CH2NH2(a) → CH2NH(a) + H(a) on TiN(100)-N/Ti was studied in r²SCAN+rVV10//rev-vdW-DF2 (remark: the same calculation in rev-vdW-DF2 missed its lab check), where its intrinsic activation energy of the surface step, from the adsorbed reactant equals 1.25 eV.

the surface reaction CCC_ads → C2_ads + C_ads over Rh(111) was studied in RPBE//rev-vdW-DF2 (remark: the barrier may be too low, as DFT didn't follow the whole path), where its intrinsic activation energy of the surface step, from the adsorbed reactant equals 1.19 eV.

the reaction Ru(EtCp)2* → Ru(cyclo[C(CH2CH2)CHCHCHCH])(EtCp)* + H* on Ru(10-11) was studied in r²SCAN+rVV10//rev-vdW-DF2 (remark: the same calculation in rev-vdW-DF2 missed its lab check), where its intrinsic activation energy of the surface step, from the adsorbed reactant equals 0.77 eV and its E_a,app (from the gas-phase reactant) equals -1.29 eV.

Within r²SCAN+rVV10//rev-vdW-DF2, the reaction Mo((CH3)3CN)2(N(CH3)2)2* → Mo((CH3)3CN)(N(CH3)2)2* + (CH3)3CN* on Mo(111) (remark: the same calculation in rev-vdW-DF2 missed its lab check) is found to have an intrinsic activation energy of the surface step, from the adsorbed reactant of 0.20 eV and an E_a,app (from the gas-phase reactant) of -5.39 eV.